Simulation summary

| compound | symmetry | system | functional | remark | result | measured |
|---|---|---|---|---|---|---|
| ScAlN2 | C2/m | - | DFT (LDA) | - | hole mass (harmonic mean over directions) 0.480 m_e; shear modulus (Hill average) 85.47 GPa; Young's modulus (Hill average) 223.8 GPa; highest zone-centre vibration of the computed cell 714.1 cm⁻¹; Poisson's ratio (Hill average) 0.309; longitudinal speed of sound in a polycrystal 9.146 km/s | - |
| LiF | Fm-3m | +1% uniaxial strain along [001] | DFT-PBE | doubtful | hole mass (harmonic mean over directions) 2.352 m_e | - |
| magnesium aluminium oxide spinel | Fd-3m, #227 | under uniaxial strain of -3% in the [001] direction, other dimensions fixed | DFT-PBEsol | doubtful | hole mass (harmonic mean over directions) 2.580 m_e | - |
| rock salt calcium monoselenide | - | external pressure of 1 GPa | DFT-PBEsol | - | hole mass (harmonic mean over directions) 0.370 m_e; shear modulus (Hill average) 36.29 GPa; Young's modulus (Hill average) 89.62 GPa; elastic constant C11 129.2 GPa; elastic constant C12 19.92 GPa | - |
| tetragonal CuKTe | P4/nmm, #129 | - | r2SCAN+D3(BJ) | doubtful | hole mass (harmonic mean over directions) 0.453 m_e | - |
| tetragonal Zn2MgS3 | I-4m2, #119 | - | revPBE | - | hole mass (harmonic mean over directions) 0.491 m_e | - |
| trigonal SnGaSrH | P3m1, #156 | constrained to the SrGaGeH lattice | LAK | - | hole mass (harmonic mean over directions) 0.113 m_e | - |
| 2H-SnS2 | P-3m1 | -1% biaxial strain in the (0001) plane | PBE+D3 | - | hole mass (harmonic mean over directions) 0.602 m_e; energy relative to the unstrained cell 2.215 meV/atom; mean in-plane stress, positive in tension -1.526 GPa | - |
| tetragonal Al2GaP2As | I-4m2, #119 | - | WC | - | hole mass (harmonic mean over directions) 0.256 m_e | - |
| trigonal AlYN2 | P3m1, #156 | biaxial ε_∥ = -2%, (0001) plane | DFT (LDA) | - | hole mass (harmonic mean over directions) 1.104 m_e; energy relative to the unstrained cell 6.472 meV/atom; mean in-plane stress, positive in tension -3.780 GPa | - |
| rock-salt BaSe | Fm-3m | - | GLLB-SC | - | hole mass (harmonic mean over directions) 0.548 m_e | - |
| tetragonal BInN2 | I-42d, #122 | - | DFT-r2SCAN | doubtful | hole mass (harmonic mean over directions) 0.897 m_e | - |
| β-carborundum | - | biaxial ε_∥ = +4.5%, (110) plane | DFT (LDA) | - | hole mass (harmonic mean over directions) 0.522 m_e; energy relative to the unstrained cell 69.27 meV/atom; mean in-plane stress, positive in tension 22.65 GPa | unstrained SiC (3C, F-43m): hole mass 0.45 m_e |
| GaBPSb | P3m1 | - | DFT (LDA) | - | hole mass (harmonic mean over directions) 0.237 m_e | - |
| rhombohedral ordered Sc0.5In0.5N | R3m, #160 | - | DFT-r2SCAN | - | hole mass (harmonic mean over directions) 0.935 m_e | - |
| magnesite (magnesium carbonate) | R-3c, #167 | - | DFT-r2SCAN | - | hole mass (harmonic mean over directions) 3.126 m_e | - |
| trigonal AgScS2 | P3m1, #156 | - | SCAN | - | hole mass (harmonic mean over directions) 0.486 m_e | - |
| half-Heusler NiTiSi | - | -1.2% axial strain in the [001] direction | DFT-PBEsol | doubtful | hole mass (harmonic mean over directions) 1.051 m_e | - |
| hexagonal Li3Sb | P63/mmc | - | mBJ | - | hole mass (harmonic mean over directions) 0.516 m_e | - |
| HgCd2S3 | P3m1 | on the lattice of HgZn2S3 | WC | - | hole mass (harmonic mean over directions) 0.192 m_e | - |
| rhombohedral NaNCO | R3m, #160 | biaxial ε_∥ = +1.5%, (0001) plane | mBJ | - | hole mass (harmonic mean over directions) 3.229 m_e | - |
| rock-salt KBr | Fm-3m | - | DFT-r2SCAN | - | hole mass (harmonic mean over directions) 1.412 m_e | - |
| cubic K3OI | Pm-3m, #221 | - | DFT-PBEsol | - | hole mass (harmonic mean over directions) 1.198 m_e | - |
| B3 titanium(IV) carbide | - | - | DFT-PBEsol | doubtful | hole mass (harmonic mean over directions) 0.820 m_e | - |
| alpha-elemental boron | R-3m, #166 | biaxial ε_∥ = -1.6%, (10-10) plane | PBEsol+D3(BJ) | - | hole mass (harmonic mean over directions) 0.275 m_e | unstrained B (β-rhombohedral, R-3m): hole mass 1.8 m_e |
| tetragonal Al3PSb2 | I-4m2, #119 | [001], [100] shear strain component = +1.12% | revPBE+D3(BJ) | - | hole mass (harmonic mean over directions) 0.217 m_e | - |
| pyrite-type magnesium ditelluride | - | - | DFT-PBEsol | - | hole mass (harmonic mean over directions) 0.596 m_e | - |
| nantokite (copper monochloride) | - | - | DFT-PBE | - | hole mass (harmonic mean over directions) 0.759 m_e | hole mass 1.8 m_e (single crystal) |
| cubic potassium tantalum oxide | - | - | rSCAN | doubtful | hole mass (harmonic mean over directions) 1.503 m_e | - |
| antifluorite dipotassium telluride | - | - | rSCAN | doubtful | hole mass (harmonic mean over directions) 8.739 m_e | - |
| zinc blende ZnS | F-43m, #216 | - | PBEsol+D3 | - | hole mass (harmonic mean over directions) 0.363 m_e | hole mass 0.59 m_e (zincblende, 300 K) |
| Ca2AsI | R-3m | - | DFT-PBEsol | - | hole mass (harmonic mean over directions) 0.545 m_e; shear modulus (Hill average) 21.08 GPa; Young's modulus (Hill average) 52.38 GPa; elastic constant C11 69.40 GPa; elastic constant C12 20.14 GPa; elastic constant C13 19.22 GPa | - |